[r2SCAN ΔSCF on HSE06 geometries] Al₂O₃ layer on the (001) surface of silicon, Al atom (bonded to 5 O at 1.75 to 1.98 Å; 2.5 Å from the defect's centre; 2.0 Å into the amorphous Al2O3 from the interface) at an O vacancy with added 2 H (charge +2; 1.0 Å into the amorphous Al2O3 from the interface) in a stack (remark: atoms' shifts narrowly missed their lab check; one small model of the interface; includes a wider rearrangement of the stack; the passivant doesn't stay bonded at the defect; the frozen core made Al's shifts 12% off in test molecules): Al 2p chemical shift relative to the same atom in the absence of the defect = 0.36 eV
[r2SCAN ΔSCF on HSE06 geometries] a-Al₂O₃ on a-SiO₂, Al atom (bonded to 1 H at 1.65 Å and 3 O at 1.71 to 1.74 Å; bonded to the added H; 2.3 Å into the amorphous Al2O3 from the interface) at an O vacancy with added 2 H (charge +2; 3.0 Å into the amorphous Al2O3 from the interface) in a stack (remark: atoms' shifts narrowly missed their lab check; one small model of the interface; the frozen core made Al's shifts 12% off in test molecules): Al 2p chemical shift relative to the same atom in the absence of the defect = 1.16 eV
[HSE06 ΔSCF on r2SCAN geometries] wurtzite aluminum nitride, Zn_{Al}–C_{N}, charge 0, atom: Al with 3 N at 1.87 to 1.92 Å and 1 C at 1.94 Å, 1.9 Å from the defect (remark: such values missed their lab check, which had only other elements; the ground state's spin is unsure): Al 2p BE shift vs. pristine crystal = -0.32 eV